formula	symmetry	case	functional	remark	result
zinc telluride	F-43m	Ir-on-Zn substitution (IrZn)	DD-RSH-CAM	a charge may not be stable	highest stable charge state 2 e; q_min (lowest stable charge state) -2 e
isolated slab of 4 cation layers cleaved from bulk brookite TiO2 parallel to (111)	-	indexed in a 9.2 × 5.4 × 5.1 Å basis, double-sided H2O adsorption, 7 per side per 74 Å² cell	r2SCAN+rVV10	not checked against measurements	average M–OH bond length for surface OH coordinated to 2 cations 2.02 Å; average Bader charge per surface OH group with 2 cation neighbors -0.62 e; avg. Bader charge of surface H2O (no cation bonds) 0.01 e; average bond length d_avg between surface H2O and its 1 coordinating cation 2.20 Å; average net charge from Bader analysis of surface H2O coordinated to 1 metal center 0.02 e
surface decomposition of MoOI3* to MoOI2* + I* on the Si termination of Mo5Si3(110)	-	-	harmonic transition-state theory on rev-vdW-DF2	this method missed its lab check on barriers; the barrier may be too low, as DFT didn't follow the whole path	log10 of the forward rate constant in s⁻¹ at 200 °C 9.5; log10 of the forward rate constant in s⁻¹ at 300 °C 10.1; log10 of the forward rate constant in s⁻¹ at 400 °C 10.5; log10 of the reverse rate constant in s⁻¹ at 300 °C, per site at unit coverages 1.3
amorphous SiO2 of ordinary density, built by bond switching	-	reaction Si-O + HBr → Si-Br + H-O of one molecule with one Si-O bond, at one 1.62 Å bond picked for a low transition state, with the attacked Si bonded to 4 O, and the leaving O to 2 Si at an angle of 122° to the bond	PBE0-D3(BJ) on r2SCAN+rVV10 geometries	the same calculation in r2SCAN+rVV10 missed its lab check on reaction energies; the glass is a bond-switching model; the attacked bond doesn't fully break	energy of the product minus that of the free molecule plus the empty glass 0.33 eV
W diffusion along the Σ17 (530)[001] symmetric tilt grain boundary in bcc Mo	-	-	RPBE	the same calculation in r2SCAN missed its lab check; may depend on the cell's width	change in diffusion activation energy from bulk to boundary (direction of lowest activation energy) -1.71 eV; activation energy in the easiest direction minus the bulk value, plus the segregation energy -1.70 eV
tantalum disilicide	P6_222	vacancy-assisted K migration, substitutional on the Si site, paired with V_Si	optB86b-vdW on r2SCAN geometries	the same calculation in r2SCAN missed its lab check	extrinsic diffusion activation energy (fixed vacancy concentration) 0.59 eV
alpha-gallium nitride	-	P–Mn complex (PN–MnGa), charge +2, spin 1, about C3v symmetry, nucleus: Ga with 4 N at 1.94 to 1.98 Å, 4.82 Å from the atom with the most spin	PBEsol on HSE06 geometries	-	⁶⁹Ga quadrupole coupling constant 11.7 MHz; ∫(ρ↑ − ρ↓) dV over the atom's Voronoi cell 0.000 electrons
copper	Fm-3m	pair of substitutional Zr and F atoms on the Cu sublattice, supercell with 108 lattice sites	r2SCAN	not checked against measurements; the interaction reaches far, so further shells and periodic images may matter; only an order of magnitude, with no vibrational entropy	log10 of the equilibrium association constant K = [XY]/([X][Y]) in dilute solution at 100 °C (pair and free-solute concentrations per host atom) 13.3; log10 of the equilibrium association constant K = [XY]/([X][Y]) in dilute solution at 400 °C (pair and free-solute concentrations per host atom) 7.4
protolytic elimination of HF from WO(CH3O)F3 + CH3OH to form WO(CH3O)2F2 in the gas phase	-	-	transition-state theory with Eckart tunneling on ωB97M-V//ωB97X-D3(BJ)	this method missed its lab check on rates; overstated, as the saddle lies below the reactants	log10 of the per-collision reaction probability at 100 °C in the high-pressure limit -4.9; log10 of the per-collision reaction probability at 200 °C in the high-pressure limit -5.1; log10 of the per-collision reaction probability at 300 °C in the high-pressure limit -5.2; log10 of the per-collision reaction probability at 400 °C in the high-pressure limit -5.3
S-vacancy–2F complex near the interface of an amorphous Al2O3 overlayer on monolayer MoS2	-	at a depth of 1.5 Å in single-layer MoS2 from interface 1	HSE06+D3(BJ)	one site in one model; includes a wider rearrangement of the stack; its depth differs with its charge; not checked against measurements	ΔE_rxn for passivation against F2 molecules at a mid-gap EF of monolayer MoS2 (negative exothermic) -6.31 eV; passivation reaction energy (negative if exothermic) from 2 HF, releasing H2 (Fermi level at mid-gap of monolayer MoS2) -0.50 eV
the gas-phase dissociation SiF3(OtBu) → SiF2(OtBu) + F	-	-	CCSD(T)//ωB97X-D3(BJ)	not checked against measurements	bond dissociation energy at 0 K 7.12 eV
Ti2AlC	P63/mmc	Fe migration by the interstitial mechanism	PBEsol on r2SCAN geometries	not checked against measurements	migration barrier within the (001) plane 0.39 eV; upper bound on the 3D migration barrier 4.58 eV; solution energy at the highest saddle point, relative to bulk Fe 1.67 eV
amorphous InGaZnO4 with a surface OH density of 6.9 nm⁻²	-	band of the Ga-O stretch of OH bonded to Ga (the lower in wavenumber of 2 such; one mode per cell) at the reacting site after the step O-ZrCl3* + H2O → O-ZrCl2(OH)* + HCl (earlier: ZrCl4 binds at O-H and loses Cl as HCl), lateral cell size 1.2 nm²	r2SCAN+rVV10	one small patch, and a learned potential made the glass; other bonds also changed, which the equation doesn't show; the product may have lower forms	⟨d⟩ of the stretching bonds 1.816 Å; Cartesian force constant of the bonded pair projected onto the bond axis 17.2 eV/Å²
zincblende gallium antimonide	-	Na-on-Ga substitution (NaGa), defect charge -2, off-center Na resembling an interstitial next to a vacancy, scattering by free carriers excluded, 1e20 defects per cm³	PBEsol (partly with r2SCAN force constants) + T-matrix and Boltzmann transport	the same calculation in r2SCAN missed its lab check on dopants that give free carriers; the defect's scattering is probably a little low; from a small supercell, whose images affect the defect strongly; the host's gap nearly or wholly closes in this functional	lattice thermal conductivity κL at 200 K 12.7 W/mK; lattice thermal conductivity κL at 400 K 7.81 W/mK; lattice thermal conductivity κL at 600 K 5.71 W/mK
Ta4N3	I4/mmm	Nb migration by the interstitial mechanism, vacancy-ordered rock-salt structure	r2SCAN	not checked against measurements; the ideal crystal is unstable in this method	migration barrier within the (001) plane 2.07 eV; 3D migration barrier 2.71 eV; solution energy at the highest saddle point, relative to bulk Nb 11.01 eV
non-crystalline Al2O3 layer over a non-crystalline InGaZn4O7 underlayer	-	Zn atom (bonded to 4 O at 1.96 to 2.13 Å; 4.1 Å from the defect's centre; 1.3 Å into the amorphous Al2O3 from the interface) at C on O's site with added H (charge +7; 2.8 Å into the amorphous InGaZn4O7 from the interface) in a stack	PBEsol ΔSCF on HSE06 geometries	atoms' shifts narrowly missed their lab check; one small model of the interface; includes a wider rearrangement of the stack; an unsure alignment; atoms move off their sites	Zn 2p CLS vs. the same atom with the defect absent 1.78 eV; initial-state term of ΔEB(Zn 2p) relative to the same atom in the defect-free model 1.58 eV; Zn 2p ΔBE, final-state part (with defect minus without, same atom) 0.20 eV
h-boron nitride	P6_3/mmc	H–C complex (H_i–C_N), at the measured lattice, charge -1, spin 1/2, about C3v symmetry, nucleus: N with 3 B at 1.44 to 1.45 Å, 5.16 Å from the atom with the most spin, mean of 3 alike	HSE06	this charge is never the stable one	¹⁴N A-tensor eigenvalue of smallest magnitude 0.93 MHz; nitrogen-14 hyperfine interaction tensor eigenvalue with the middle absolute value 0.94 MHz; largest-magnitude principal value of the ¹⁴N hyperfine tensor 1.33 MHz; core polarisation term of the ¹⁴N isotropic HFCC -0.06 MHz
bare Pt(111) surface	-	reaction Et* + H* → C2H6 (ligand's removal by adsorbed hydrogen; following C2H6 → Et* + H*), 1.07 nm² slab cell	r2SCAN+rVV10	its electronic state is in doubt	Bader atomic charge Q(C) of the reacting atom in the transition-state structure -0.11 e; Bader atomic charge Q(H) of the reacting atom in the transition-state structure 0.09 e
β-ZrF4(-111)	-	ligand transfer F* + Zn(C2H5)2 → C2H5* + ZnF(C2H5), which hands C2H5 to a top Zr atom (originally bonded to 6 F), 1.80 nm² cell	RPBE//r2SCAN+rVV10	r2SCAN+rVV10 missed its lab check on barriers; a lower path may exist; the product has a lower form	overall barrier height with desorption, max(Ej − Ei) for state j after state i 1.73 eV
LiNbO3-type lithium tantalate	-	Ni-on-Ta substitution (NiTa)	HSE06	less sure for a partly filled d or f shell; a charge may not be stable; the host's gap is unsure; this method missed its lab check	E(+1/+2) - E_VBM 1.20 eV; E_CBM - E(+1/+2) 4.23 eV; E(-2/-1) - E_VBM 1.69 eV; E_CBM - E(-2/-1) 3.73 eV; E(-3/-2) - E_VBM 1.91 eV; E_CBM - E(-3/-2) 3.52 eV
amorphous In-Zn oxide (In:Zn = 1:2)	-	Zn atom (bonded to 4 O; 3.56 Å from the defect) at an O vacancy (charge +2; the missing O was bonded to 1 In and 3 Zn; nearest metals Zn at 1.9 Å, Zn at 2.3 Å, In at 2.3 Å, Zn at 2.6 Å and Zn at 2.9 Å)	HSE06 on r2SCAN geometries	such values missed their lab check; a learned potential made the glass	C_Q (e²qQ/h) of ⁶⁷Zn 20.0 MHz
trimolybdenum silicide	Pm-3n	Zn interstitial defect (Zn_i)	r2SCAN	-	Zn Bader charge -0.77 e; Zn site moment, m(Zn) 0 μB; Ω_rel 19.4 Å3; shortest zinc-silicon distance 2.08 Å; shortest zinc-molybdenum distance 2.43 Å
pristine Ta(110)	-	ordered monolayer of the phosphonic acid C6H6F9O3P (R-PO(OH)2 → RPO3H* + ½ H2, R = 1H,1H,2H,2H-perfluorohexyl), 2.61 molecules per square nanometre, with 1 in the computational cell	BEEF-vdW on rev-vdW-DF2 geometries	this kind of calculation missed its lab check; such changes were mostly too negative	work function shift ΔΦ on coating -0.86 eV
bond cleavage in Ti(CH3)Cl3* giving Ti(CH2)Cl3* + H* on Si-terminated C54-TiSi2(111) after preadsorption of 17.6 Ti atoms nm⁻²	-	simulation cell of 1.36 nm² in the surface plane	r2SCAN+rVV10//rev-vdW-DF2	the same calculation in rev-vdW-DF2 missed its lab check on clean surfaces' barriers; the program warned about an electronic state; the clean surface was searched harder than the layer; the clean surface's value is doubtful	ETS(covered) − ETS(clean), both relative to the gas phase -5.17 eV
amorphous Ga-Zn oxide (Ga:Zn = 2:1)	-	Ga atom (bonded to 4 O; 2.94 Å from the defect) at interstitial H (charge -1; as H on metal; nearest metals Ga at 1.6 Å, Ga at 2.5 Å, Zn at 2.6 Å, Ga at 2.9 Å and Ga at 3.1 Å)	HSE06 on r2SCAN geometries	such values missed their lab check; a learned potential made the glass; usually not the lowest form at this charge; the sign means little, as η is near 1	quadrupole interaction constant C_Q of the ⁷¹Ga nucleus 13.7 MHz
transition state of the gas-phase silylation Ni(dmap)2 + SiH2Cl2 → Ni(SiHCl2)(dmap) + Hdmap	-	singlet path; Hdmap: 1-dimethylamino-2-propanol, dmap: 1-dimethylamino-2-propoxide	ωB97X-D3(BJ)	spin-contaminated	Ni-O distance (breaking bond) 1.96 Å; Mayer bond order of the scissile nickel–oxygen bond 0.94; H-Si distance (breaking bond) 2.94 Å; Mayer bond order of the scissile hydrogen–silicon bond 0.00; distance between the Ni and Si atoms of the bond being made 3.69 Å; Mayer bond order between the bond-forming Ni and Si atoms 0.04
amorphous In-Ga mixed oxide with a molar In-to-Ga ratio of 1:5	-	Ga atom (bonded to 4 O; to 5 O without the defect; 2.14 Å from the defect) at an O vacancy with two H 3.9 and 4.1 Å away (charge 0; as two H on metals; the missing O was bonded to 3 Ga; the metals nearest to the vacant site are Ga at 2.1 Å, Ga at 2.1 Å, Ga at 2.8 Å, Ga at 2.9 Å and Ga at 2.9 Å)	r2SCAN	not checked against measurements; a learned potential made the glass; includes a lasting rearrangement of the glass; with the core hole its sign may differ	initial-state ΔBE(Ga 1s) vs. the Ga mean in the defect-free film 0.46 eV; change in the atom's initial-state Ga 1s binding energy on introducing the defect 0.04 eV
gaseous SiEtCl3	-	name: trichloro(ethyl)silane	binary-encounter-Bethe (BEB) theory on Hartree-Fock orbitals with an ωB97M-V threshold	this method missed its lab check	maximum total ionisation cross section by electron impact 16.7 Å²
gas-phase dissociative ionization e⁻ + TiCl4(NCMe) → TiCl4 + MeCN⁺ + 2 e⁻	-	NCMe: acetonitrile	CCSD(T)//ωB97X-D3(BJ)	not checked against measurements; some of this molecule's thresholds have a large triples correction	0 K thermochemical threshold energy 12.54 eV
SiO2/Si(111) stack	-	O atom (bonded to 2 Si at 1.63 to 1.64 Å with an angle of 150°; 0.0 Å from the defect's centre; 4.2 Å into the amorphous SiO2 from the interface) at an O dangling bond (backed by one Si) (charge 0; spin moment 1 μB; 4.2 Å into the amorphous SiO2 from the interface) in a stack	r2SCAN ΔSCF on HSE06 geometries	atoms' shifts narrowly missed their lab check; one small model of the interface; the mean of any spin-split line; atoms move off their sites; the defect has rebonded away from its first site	O 1s CLS vs. the same atom with the defect absent -0.52 eV
sapphire (alumina)	-	N–Mg complex (NO–MgAl), charge +1, spin 1/2, about C1 symmetry, nucleus: O with 1 N at 1.42 Å, 1 Mg at 1.95 Å and 2 Al at 1.97 to 2.15 Å, 1.42 Å from the atom with the most spin	HSE06	-	site-projected net spin of p character (PAW sphere) 0.067 electrons
glassy TeO2	-	reaction Te-O + NH3 → Te-NH2 + H-O of one molecule with one Te-O bond, 3-bond average, typical sites	r2SCAN on r2SCAN+rVV10 geometries	the same calculation in r2SCAN+rVV10 missed its lab check on reaction energies; a learned potential made the glass; many such bonds gave no path; at some sites the attacked bond doesn't fully break; at some sites the search may have missed a lower form	energy of the product minus that of the free molecule plus the empty glass 1.39 eV